Calculated properties

| Crystal | Space group | System | Method | Remark | Result |
|---|---|---|---|---|---|
| CH3CHCH2 adsorbed on Al/Cu-terminated η2-CuAl(001) (axes b < c < a) | - | - | r2SCAN+rVV10//rev-vdW-DF2 | the same calculation in rev-vdW-DF2 missed its lab check | binding energy to the surface (negative if bound) -1.25 eV; formation energy with CH4(g) and H2(g) as reference states 1.92 eV |
| low-cristobalite SiO2(101) (single-silanol coverage: 4.9 nm⁻²) | - | band of the bend of OH bonded to Hf and Si (one mode per cell) at the reacting site after the step Hf-O-H* + SiH(NMe2)3 → Hf-O-SiH(NMe2)2* + HNMe2 (earlier: HfCl4 binds at O-H and loses Cl as HCl, then H2O replaces the grafted group's Cl with OH, releasing HCl (three times)), 1.6 nm² cell | PBEsol | not checked against measurements; the product may have lower forms | per-cell infrared absorption intensity for light polarized normal to the surface 14 km/mol |
| non-crystalline In–Ga–Zn oxide with [In]:[Ga]:[Zn] = 1:1:2 | - | Zn atom (bonded to 4 O; 3.91 Å from the defect) at an O vacancy (charge 0; the missing O was bonded to 1 In and 2 Zn; nearest metals Zn at 1.9 Å, Zn at 2.0 Å, Ga at 2.7 Å, In at 2.7 Å and Zn at 3.5 Å) | r2SCAN | such values missed their lab check; a learned potential made the glass | electric quadrupole interaction constant C_Q(⁶⁷Zn) 32.6 MHz; EFG asymmetry parameter η 0.42 |
| the Wulff shape of tetragonal (P42/nmc) HfO2 | - | indexed on the primitive cell, with water at a chemical potential of -1.5 eV from a free molecule's energy at 0 K, built from the faces (001), (100), (101), (110), (112) | r2SCAN+rVV10 | not checked against measurements | area share of the (112) faces 25 % |
| Bi on Al sites at the Σ9 (221)[1-10] STGB in fcc Al | - | one Bi atom per 0.48 nm² of boundary, pulled along its normal at 0 K with the lateral lattice held, 80-site bicrystal 5.6 Å across at its narrowest with boundaries 14 Å apart | r2SCAN | not checked against measurements; the boundary with Bi gave way in part first, so it may depend much on the loading steps | change in ideal tensile strength (ITS) with respect to the undoped grain boundary -30.5 % |
| rhombohedral LaAlO3 | R-3c | Ca on La's site next to Mg on Al's site, in its lowest form at each charge | HSE06 | rough, as the host's stress is far from linear; the pair may not be bound; not checked against measurements | lowest principal value of the defect elastic dipole, q = -2, Fermi energy at the valence-band maximum (expansion positive) 7.6 eV; middle principal elastic dipole moment at charge -2, Fermi level at VBM (sign convention: positive expands the crystal) 7.9 eV; largest elastic dipole eigenvalue at charge -2, Fermi energy at the valence-band maximum (positive if the lattice expands) 7.9 eV |
| Ni2Si | Pnma, no. 62 | vacancy-mediated iridium diffusion, on Ni's site, paired with a vacancy of Ni, axes b < a < c, rich limits set by the pure elements or spontaneous vacancies, ignoring other compounds | optB86b-vdW on r2SCAN geometries | the same calculation in r2SCAN missed its lab check; diffusion in real samples may be far faster | E_a for diffusion, equilibrium c_v, Ni-rich 2.38 eV; E_a for diffusion, equilibrium c_v, Si-rich 1.58 eV |
| sapphire (Al2O3) | - | C_Al–V_O complex, net spin 0 μB at charge +3 and 1 μB at charge +2, in a metastable form at charge +2 | HISS | it has rearranged away from the named sites; one charge is never the lowest (negative U); an unsure charge correction; such barriers missed their lab check, and real ones can be far lower | nonradiative electron capture barrier in the Marcus approximation, charge state +3 before capture 1.11 eV; classical barrier to hole trapping by the defect in charge state +2, from configuration-coordinate curves 1.19 eV; Marcus activation energy for hole capture by the defect in charge state +2 1.17 eV |
| gaseous NbCl5(NHMe2) | - | name: pentachloro(dimethylamine)niobium | G0W0@ωB97X-D3(BJ)//ωB97X-D3(BJ) | not checked against measurements | BE of occupied level 1 (levels counted from the highest, degeneracies grouped) 10.6 eV; BE of occupied level 2 (levels counted from the highest, degeneracies grouped) 11.2 eV; BE of occupied level 3 (levels counted from the highest, degeneracies grouped) 11.2 eV; BE of occupied level 4 (levels counted from the highest, degeneracies grouped) 12.2 eV; BE of occupied level 5 (levels counted from the highest, degeneracies grouped) 12.5 eV; BE of occupied level 6 (levels counted from the highest, degeneracies grouped) 13.1 eV |
| InP | F-43m, no. 216 | Ni_In at the P-core Lomer edge dislocation, Burgers vector 1/2⟨110⟩, line along ⟨110⟩, glide plane (001), core structure: 5/7 ring, one defect per 16.7 Å of line | r2SCAN | the crystal between the cell's cores is strongly sheared | nearest-neighbor distance of Ni in bulk, q = -1 2.32 Å; net charge on the nickel atom from Löwdin population analysis, for the bulk defect with total charge -1 0.86 e; m_Hirshfeld(Ni) in the bulk, q = -1 1.29 μB |
| non-crystalline In–Ga–Zn oxide with [In]:[Ga]:[Zn] = 10:1:1 | - | O atom (bonded to 3 In; 3.49 Å from the defect) at an O vacancy (charge 0; the missing O was bonded to 4 In; nearest metals In at 1.5 Å, In at 1.9 Å, In at 2.4 Å, In at 2.6 Å and In at 3.7 Å) | r2SCAN | such values missed their lab check; a learned potential made the glass; includes a lasting rearrangement of the glass | ¹⁷O NMR quadrupolar coupling parameter C_Q 5.27 MHz; EFG asymmetry parameter η 0.44 |
| gaseous indium triiodide (InI3) | - | In atom (bonded to 3 I), isolated molecule | all-electron r2SCAN ΔSCF on r2SCAN+rVV10 geometries | its lab check passed, but lacked some of these elements | In 3d5/2 BE shift (ref. In with 3 C neighbors in InMe3 gas) 1.92 eV |
| Co atom inserted into amorphous TeO2 | - | Fermi level at mid-gap | r2SCAN+rVV10 on r2SCAN geometries | not checked against measurements; a learned potential made the glass | ground-state charge state 2 e |
| CuCl(110) slab | - | reaction Cu* + Cl* + 2 CO(g) → Cu vacancy + CuCl(CO)2(g) at a top Cu atom (originally bonded to 3 Cl), 1.60 nm² cell | HSE06-D3(BJ)//r2SCAN+rVV10 | not checked against measurements; the whole slab distorted, so it may not be the real surface | energy of the overall reaction per atom removed 0.77 eV |
| (110)-oriented germanium with hydrogen surface termination outside the reaction site | - | band of the bend of GeH bonded to three Ge (2 modes per cell) beside the reacting site before the step PH3(g) → PH2* + H* (at two bonded surface atoms (bare Ge and bare Ge)), 1.4 nm² cell | rev-vdW-DF2 | not checked against measurements | per-cell infrared absorption intensity for light polarized normal to the surface 1.6 km/mol |
| Ir | Fm-3m, no. 225 | (100) cleavage through a layer of interstitial H, 27.08 H per nm² or 2 per primitive cell of the plane, neutral cell, cut between atomic planes 1.92 Å apart | PBEsol on rescaled r2SCAN geometries | not checked against measurements; the guests by themselves already part the crystal | relaxed W_sep (total for the two surfaces) 0.090 J m⁻² |